{"compound": "BaIr2Zn3", "space_group": "P6/mmm", "method": "r²SCAN", "theoretical band gap [eV]": 0.00}